Simulation summary

crystal	space group	system	method	remark	result
gaseous TaH2Cl3⁺	-	doublet, rearranged, cation of: trichlorodihydridotantalum	ωB97X-D3(BJ)	-	Hirshfeld spin population per H atom 0.03; least positive Hirshfeld spin population of any chlorine atom 0.01; maximum Hirshfeld net spin (α − β) at any one chlorine centre 0.03
Br-loss channel forming SiBr⁻ in DEA to gaseous SiBr2	-	-	ωB97M-V//ωB97X-D3(BJ)	not checked against measurements	E_th (thermochemical, 0 K) 2.46 eV
cleavage of Pt(CH2CHCH2)(CH2CHCH)* into Pt(CH2CHCH2)* and CH2CHCH* on PtSi(011) terminated by Si (axis convention b < a < c)	-	-	r²SCAN+rVV10//rev-vdW-DF2	this method puts whole depositions too far uphill	ΔE_rxn (species adsorbed separately) -0.26 eV
α-cristobalite SiO2(101) surface with 4.9 single silanol groups per nm²	-	O atom (in C6H17HfN2O; bonded to H and Hf; accepting an H bond from O) of the adsorbed product of the step O-Hf(NEtMe)3* + H2O → O-Hf(NEtMe)2(OH)* + HNEtMe (earlier: Hf(NEtMe)4 binds at O-H and loses NEtMe as HNEtMe), surface coverage 0.61 nm⁻²	PBEsol ΔSCF on r²SCAN+rVV10 geometries	its lab check passed, but had no case like this; the product may have lower forms	O 1s BE (vs. E_vac of the adsorbate-free surface, one-point calibration to experiment) 537.13 eV; ΔBE(O 1s) vs. the substrate peak -0.81 eV
a-Ta2O5 (4.7 OH/nm²)	-	reaction [C6H6N]* + MoCl5 → Cl* + [C6H6N]MoCl4* at a full inhibitor layer of aniline (bound by aniline + OH* → C6H6N* + H2O; 3.9 per nm²), simulation cell cross-section 1.27 nm²	r²SCAN+rVV10	not checked against measurements; from a constrained structure, not a true saddle; one patch of a glass that a learned potential made; the slab has a lower form; the top may be a constrained point on the way into the layer	TS energy relative to separated reactants -0.30 eV
amorphous Ga-Zn oxide (Ga:Zn = 5:1)	-	O atom (bonded to 3 Ga at 1.82 to 1.98 Å), defect-free, quenched sample 1	r²SCAN with semicore states	such values missed their lab check; a learned potential made the glass	oxygen-17 quadrupolar coupling C_Q 4.87 MHz
amorphous Ga-Zn oxide (Ga:Zn = 1:1)	-	Ga atom (neighbours O at 1.81, 1.82, 1.85 and 1.91 Å; nearest metal Zn at 2.97 Å; 4.33 Å from the defect) at an O vacancy (charge +1; the missing O was bonded to 3 Ga; nearest metals Ga at 1.6 Å, Ga at 1.9 Å, Ga at 2.7 Å, Zn at 3.2 Å and Zn at 3.2 Å)	r²SCAN	not checked against measurements; a learned potential made the glass; this method's Ga and In couplings were 30 to 70% too small in two measured radicals; the isotropic part lacks core polarization; this form is never the stable one in HSE06	A_iso(⁶⁹Ga) 25.7 MHz; ⁶⁹Ga hyperfine tensor eigenvalue closest to zero 23.0 MHz; ⁶⁹Ga hyperfine principal value (intermediate in magnitude) 24.0 MHz; ⁶⁹Ga hyperfine tensor eigenvalue of greatest magnitude 30.1 MHz
amorphous In-Ga oxide (In:Ga = 1:5)	-	O atom (neighbours Ga at 1.86 Å (which has 5 O), Ga at 1.87 Å (4 O), Ga at 1.90 Å (5 O); 3.82 Å from the defect) at an O vacancy (charge 0; the missing O was bonded to 3 Ga; nearest metals Ga at 1.5 Å, Ga at 1.8 Å, Ga at 2.1 Å, Ga at 3.2 Å and Ga at 3.5 Å)	HSE06 ΔSCF on r²SCAN geometries	not checked against measurements; a learned potential made the glass	O 1s core-level binding energy shift relative to the O average in the defect-free film 0.58 eV
zinc-blende SiGe	F-43m	Rh on Si's site, an ordered alloy, net spin 0 μB at charge +1 and 1 μB at charge 0	HSE06	the same atoms are lower as another defect; such energies were too low in their lab check	E_em for electron capture at q = +1 (vertical, if radiative) 0.47 eV; vertical optical ionization energy, electron to the conduction band, initial charge state 0 0.76 eV; photon energy of vertical emission on hole capture at charge 0, if radiative 0.33 eV; optical ionization energy (vertical) for hole detrapping from charge +1 0.62 eV
HZO	#7	Mg_Hf-N_O complex, polar orthorhombic phase, Hf and Zr in alternate (001) planes, charge -1, on the O site with 2 Hf at 2.04 to 2.14 Å and 1 Zr at 2.17 Å, atom: N with 1 O at 1.52 Å, 1 Hf at 2.11 Å, 2 Zr at 2.19 to 2.69 Å and 1 Mg at 2.27 Å, part of the defect	PBEsol ΔSCF on r²SCAN geometries	such values missed their lab check	N 1s core-level binding energy shift relative to substitutional N on the O site in charge state -1 1.88 eV
gas-phase dissociative ionization e⁻ + BBr3(OMe2) → BBr3⁺ + Me2O + 2 e⁻	-	-	r²SCAN-D4//ωB97X-D3(BJ)	not checked against measurements	E_th (thermochemical, 0 K) 10.63 eV
amorphous mixed oxide of indium, gallium and zinc in the atomic proportions 2:1:3	-	Zn atom (neighbours O at 2.00, 2.01 and 2.08 Å; H at 1.58 Å; nearest metal Zn at 3.08 Å; 1.58 Å from the defect) at interstitial H (charge -1; as H on metal; nearest metals Zn at 1.6 Å, Zn at 1.9 Å, Zn at 2.8 Å, Zn at 3.0 Å and In at 3.1 Å)	HSE06 on r²SCAN geometries	such values missed their lab check; a learned potential made the glass; the structure isn't a minimum in HSE06; usually not the lowest form at this charge; the sign means little, as η is near 1	⁶⁷Zn quadrupole coupling constant (C_Q) 16.8 MHz; electric field gradient asymmetry parameter 0.96
adlayer of dmpd on Ru(0001)	-	1.59 nm² cell, dmpd: 2,4-dimethylpentadienyl	rev-vdW-DF2	-	Φ at 2.5 adsorbates per nm² 3.29 eV; mean atoms-in-molecules (Bader) net charge per adsorbate at 2.5 per square nanometre -0.76 e; Φ at 3.8 adsorbates per nm² 3.71 eV; mean atoms-in-molecules (Bader) net charge per adsorbate at 3.8 per square nanometre -0.44 e
gaseous Ni(C2H4)(CO)	-	name: carbonyl(ethylene)nickel	ωB97X-D3(BJ)	-	ZPE 1.671 eV
5-fold site of α-AlF3(01-12)	-	reaction Al* + 3 F* + 2 CO(g) → Al vacancy + AlF3(CO)2(g) at a top Al atom (originally bonded to 5 F), 1.92 nm^2 surface supercell	HSE06-D3(BJ)//r²SCAN+rVV10	not checked against measurements	overall ΔE per removed atom 4.16 eV
unsupported (100) slab of rutile TiO2 (space group P42/mnm) containing 6 cation layers	-	(2×2) surface cell of 54 Å², 8 H2O adsorbed per side	r²SCAN+rVV10	this method missed its lab check	E_surf (mean of both faces, relative to the crystal and free H2O at 0 K) -1.06 J/m^2; reaction energy per H2O taken up by the bare film (negative if exothermic) -0.940 eV